Simulation summary

When a C atom (in C2H5; bonded to 3 H and C) of reacted GaEt3 (split into C4H10Ga (on Al and O) and C2H5 (on Al)) on bare, unpassivated (0001) surface of the α polymorph of Al$_{2}$O$_{3}$ (areal coverage of 0.73 per square nanometer) is calculated with r2SCAN ΔSCF on r2SCAN+rVV10 geometries (remark: its lab check passed, but had no case like this; other products may be lower), the core-level C 1s binding energy (from the vacuum level of the adsorbate-free surface, calibrated to one measured line) is 289.12 eV.
When an O atom (bonded to 2 In, 1 Ga and 1 Zn; 2.58 Å from the defect) at an O vacancy (charge +2; the missing O was bonded to 2 Ga and 1 Zn; nearest metals Ga at 2.1 Å, Zn at 2.2 Å, Ga at 2.6 Å, Zn at 3.0 Å and In at 3.2 Å) in amorphous InGaZnO4 is calculated with DFT (r2SCAN) (remark: not checked against measurements; a learned potential made the glass; without the cell's charged background, about 0.2 eV higher per unit of positive charge; with the core hole its sign may differ), the initial-state O 1s binding-energy shift (relative to its element's mean in the defect-free film) is 0.47 eV and the initial-state O 1s binding-energy shift (relative to the same atom without the defect) is 0.17 eV.
We ran rev-vdW-DF2 on interfacial Co in the Ru(0001)/two-layer graphene coincidence supercell (one solute atom in 0.82 nm², cells matched 13:16 at the surfaces, in-plane twist 13.9°, graphene strains -1% and -1%) (remark: the same calculation in r2SCAN missed its lab check; an idealized interface, with no sites tried inside the graphene) and found that its Rice-Wang change in the work of separation per solute atom (negative if embrittling) (solute on the Ru fracture surface) is 0.12 eV.
We ran r2SCAN + Boltzmann transport with a constant mean free path on monoclinic Al$_{9}$Ir$_{2}$ in P2$_{1}$/c (r2SCAN-optimized geometry with lattice parameters a < b < c) (remark: this method missed its lab check; a component's sign depends on the scattering that is assumed) and found that its ordinary weak-field Hall coefficient at 295 K (negative if electron-like) (averaged over directions) is 2.52 ×10⁻¹⁰ m³/C.
When the gas-phase dissociative ionization e⁻ + GeCl3(OtBu) → GeCl3⁺ + OtBu + 2 e⁻ is calculated with PBE0-D3(BJ)//ωB97X-D3(BJ) (remark: not checked against measurements), the thermochemical threshold energy at 0 K is 12.02 eV.
When a pair of neutral Se and Cd atoms in vacuum (different orbitals for different spins, lowest state found) is calculated with scalar-relativistic r2SCAN, the net number of unpaired spins (1.6 Å apart) is 0.00, the net number of unpaired spins (1.8 Å apart) is 0.00, the net number of unpaired spins (2 Å apart) is 0.00, the net number of unpaired spins (2.2 Å apart) is 0.00 and the net number of unpaired spins (2.4 Å apart) is 0.00.
When the reaction [C4H8O3P]H* + RuO4 → [C4H8O3P]ORuO2(OH)* at a full inhibitor layer of butylphosphonic acid (bound by BuPO3H2 → PC4H10O3* + ½ H2; 5.7 per nm²) on clean ruthenium (0001) surface (surface cell area 1.57 nm²) is calculated with r2SCAN+rVV10 (remark: not checked against measurements; the reference layer relaxed to a lower form), the transition-state energy (relative to the separated reactants) is 0.24 eV and the reaction energy (from the separated reactants to the adsorbed products) is -1.65 eV.
When the gas-phase reaction Zn(NiPr2)2 → Zn(NHiPr)(NiPr2) + propene is calculated with transition-state theory on PBE0-D3(BJ) (remark: not checked against measurements), the log10 of the high-pressure rate constant in s⁻¹ (200 °C) is -14.3, the log10 of the high-pressure rate constant in s⁻¹ (300 °C) is -9.4 and the log10 of the high-pressure rate constant in s⁻¹ (400 °C) is -5.9.